DFT results

tetragonal Be1 P2 Si1 (space group I$\bar{4}$2d), point defect V$_\text{Be}$ by r2SCAN with HSE06 band edges (remark: further charges may be stable) => ZPL energy for electron capture by the +2 charge state 1.13 eV, lattice relaxation energy for electron capture by the +2 charge state 0.24 eV, mean phonon energy of the q → q − 1 electron-capture transition with q = +2 33 meV, Huang–Rhys factor (lower bound) for electron capture in the +2 charge state 7.3, classical energy barrier to non-radiative electron capture by the defect in charge state +2 0.82 eV, photoluminescence peak energy for radiative recombination of a conduction-band electron with the defect in charge state +2 0.89 eV
orthorhombic As1 S4 Sc5 (space group Immm), (0 0 1) face, terminated by half a plane of ScAs over ScS by r2SCAN => electron work function 3.71 eV
trigonal B2 Bi1 F1 O4 (space group P3$_{2}$), point defect V$_\text{Bi}$ by r2SCAN with HSE06 band edges (remark: further charges may be stable) => (+2/+1) charge transition level above the VBM 1.02 eV, (+2/+1) charge transition level below the CBM 4.93 eV, (+1/0) charge transition level above the VBM 1.61 eV, (+1/0) charge transition level below the CBM 4.34 eV, (−2/−3) charge transition level above the VBM 2.31 eV, (−2/−3) charge transition level below the CBM 3.64 eV
monoclinic Ag2 Cd1 Ge1 Se1 Te3 (space group Cm), point defect F$_\text{Te}$, 4b site (0.12, 0.23, 0.73), under growth conditions most favorable to the defect by r2SCAN+rVV10 with HSE06 band edges => formation energy E$_{f}$ of the defect with charge +1 for a Fermi level at the top of the valence band 1.03 eV, formation energy E$_{f}$ of the defect with charge -1 for a Fermi level at the top of the valence band 1.98 eV
trigonal Fr3 Lu1 O8 P2 (space group P$\bar{3}$m1), point defect V$_\text{O}$, Wyckoff position 2d (1/3, 2/3, 0.87) by r2SCAN with HSE06 band edges (remark: further charges may be stable) => unpaired-electron count n$_{unp}$ at a net charge of +2 0.00, unpaired-electron count n$_{unp}$ at a net charge of +1 1, unpaired-electron count n$_{unp}$ at a net charge of 0 0.00
calcite-type ScBO3 (space group R-3c) by r2SCAN => E$_{form}$ -3.27 eV per atom
Ta6O13(TeO3)2 (space group P63/m), F on O's site, site 12i at 0.0 0.75 0.16, in the growth that favours it most by r2SCAN+rVV10 with HSE06 band edges (remark: further charges may be stable) => defect formation energy at mid-gap 0.07 eV
tetragonal Ir9 Ti2 Zn1 (space group P4/mmm), interchange of one Ir atom and one Zn atom, charge: 0 by r2SCAN => energy required to interchange two atoms on nearby lattice sites -0.74 eV
ZrSe2S (space group P21/m), (100) surface, ending in Se over S, from the bulk band edges by r2SCAN+rVV10 => E$_{vac}$ − E$_{VBM}$ 5.48 eV
monoclinic Bi1 O4 Te1 (space group C2), electron trapped by its own lattice distortion by r2SCAN => E$_{trap}$ 0.64 eV, depth of the level below the bottom of the conduction band 1.86 eV, lattice deformation energy 1.22 eV, hopping activation energy E$_{a}$ 0.64 eV
MnPd7 (space group Cmmm), (110) surface, ending in Pd over Pd, Pd and Mn by r2SCAN => electron work function 4.72 eV
tetragonal Ba1 O5 Pt1 Sm2 (space group P4/mbm), point defect F$_\text{O}$, 2b site (0, 0, 0.5), under growth conditions most favorable to the defect by r2SCAN with HSE06 band edges => defect formation energy at mid-gap 0.96 eV